Task: estimate the PBE+D3(BJ) result for VReS2Te2 [#187] (-0.75% (0001) biaxial strain).
Answer: strain perpendicular to the (0001) plane 0.373 %

Q: What does PBE give for Mg2CdPAs [#156] (+1.2% (0001) biaxial strain)?
A: The strain perpendicular to the (0001) plane is -0.775 %.

Task: estimate the PBEsol result for ordered CdS0.5Se0.5 [#156] (-0.5% (0001) biaxial strain).
Answer: strain perpendicular to the (0001) plane 0.459 %

Q: What does PBEsol give for the Ir-Co compound IrCo2 [#164] (+1.6% (0001) biaxial strain)?
A: The strain perpendicular to the (0001) plane is -1.108 %.

Q: What does r2SCAN give for Sc2InAlO6 [R3] (-2% biaxial strain in the (0001) plane)?
A: The strain perpendicular to the (0001) plane is 1.765 %.

Q: What does PBE+D3(BJ) give for ordered SnS0.5Se1.5 [#156] (-2.25% (0001) biaxial strain)?
A: The strain perpendicular to the (0001) plane is 2.183 %.

Task: estimate the PBE result for hexagonal ZnSe (+3% (0001) biaxial strain).
Answer: strain perpendicular to the (0001) plane -1.596 %

Q: What does r2SCAN+D3(BJ) give for 1T-TiSe2 (-1% (0001) biaxial strain)?
A: The strain perpendicular to the (0001) plane is 0.621 %.